Calculations on Ni₃Cu₃Sn₂ (Pm) (under uniaxial strain of -1% in the [001] direction) with DFT (PBE) yield a cell length a of 5.364 Å, a lattice parameter b of 4.329 Å, a unit-cell parameter c of 5.356 Å, a D_calc of 9.178 g/cm3, an average distance from each atom to its closest neighbor of 2.574 Å and a shortest bond length from Sn to its first coordination sphere of 2.644 Å.
With DFT (PBE), we obtain for In4BP3Sb2 (R3m) a density of states within about 0.2 eV of the Fermi energy of 0.158 states/eV per atom.
With DFT (PBEsol), we obtain for Ni (Fm-3m) an average distance from each atom to its closest neighbor of 2.453 Å, a cell length a of 3.468 Å and an average distance from the Ni site to its 12 nearest neighbors of 2.453 Å. Experiment gives it a = 3.524 Å (fcc).
Calculations on Ca₃BiVO₇ (I4mm) with rSCAN yield a density of states within about 0.4 eV of the Fermi energy of 0.102 states/eV per atom, a spin polarization P close to the Fermi level of 49.99 % and a largest local magnetic moment (spin contribution) of 0.966 μ_B.